First-principles data

- Ti6O (P-31m), -3.6% biaxial strain in the (11-20) plane: GFN1-xTB (tight binding) strain energy per atom 29.68 meV per atom, average in-plane stress (tensile positive) -9.567 GPa
- Sr3Zn4Si2 (C2/m), +2.25% biaxial strain in the (001) plane, other dimensions held: SevenNet-0 (machine-learned potential) strain energy per atom 7.076 meV per atom, average in-plane stress (tensile positive) 1.911 GPa
- Mg5SSeTe3 (R3m), +2.4% uniaxial strain along [1-100], other dimensions held: MACE-MPA-0+D3(BJ) (machine-learned potential) strain energy per atom 3.745 meV per atom, uniaxial stress (tension positive) 1.672 GPa
- LaMn2GeSi (I4mm), +1.5% biaxial strain in the (001) plane, other dimensions held: PET-OMat-S (machine-learned potential) strain energy per atom 5.477 meV per atom, average in-plane stress (tensile positive) 3.113 GPa
- Pt5S8Se2 (P-3m1), +3% uniaxial strain along [1-100], other dimensions held: r2SCAN+D3(BJ) strain energy per atom 10.49 meV per atom, uniaxial stress (tension positive) 5.876 GPa
- cubic antiperovskite Ca3SnO, -0.75% uniaxial strain along [111]: WC strain energy per atom 0.500 meV per atom, uniaxial stress (tension positive) -0.992 GPa
- Sc3C2Ge (P63/mmc), -2.25% biaxial strain in the (11-20) plane: MACE-MPA-0 (machine-learned potential) strain energy per atom 11.30 meV per atom, average in-plane stress (tensile positive) -5.344 GPa
- PbSnMgTe3 (Imm2), +3% biaxial strain in the (100) plane, other dimensions held: r²SCAN strain energy per atom 16.10 meV per atom, average in-plane stress (tensile positive) 2.514 GPa
- trizinc divanadate (Zn3V2O8) (R-3m), +2% biaxial strain in the (0001) plane: r²SCAN strain energy per atom 5.730 meV per atom, average in-plane stress (tensile positive) 4.050 GPa
- Ta2TiMoSi4 (Pmm2), -0.5% uniaxial strain along [010]: SevenNet-l3i5 (machine-learned potential) strain energy per atom 0.177 meV per atom, uniaxial stress (tension positive) -0.712 GPa
- alpha-Bi2O3 (P21/c), +1.5% biaxial strain in the (001) plane: r²SCAN strain energy per atom 2.122 meV per atom, average in-plane stress (tensile positive) 1.590 GPa
- orthorhombic KCNS, +2% uniaxial strain along [100]: LDA strain energy per atom 0.644 meV per atom, uniaxial stress (tension positive) 0.572 GPa
- CaSiP2O8 (C2/c), -3.6% uniaxial strain along [001], other dimensions held: r²SCAN strain energy per atom 9.530 meV per atom, uniaxial stress (tension positive) -7.190 GPa
- Fe2Co5Ni5 (C2/m), +1% biaxial strain in the (010) plane, other dimensions held: PET-OMat-S (machine-learned potential) strain energy per atom 2.764 meV per atom, average in-plane stress (tensile positive) 3.917 GPa
- In2Te3 (Cmc21), +0.5% biaxial strain in the (001) plane: PET-MAD-S 1.6+D3(BJ) (machine-learned potential) strain energy per atom 0.298 meV per atom, average in-plane stress (tensile positive) 0.270 GPa
- Ti3Ga (I4/mmm), +3% biaxial strain in the (001) plane: PET-OMat-S (machine-learned potential) strain energy per atom 14.39 meV per atom, average in-plane stress (tensile positive) 4.381 GPa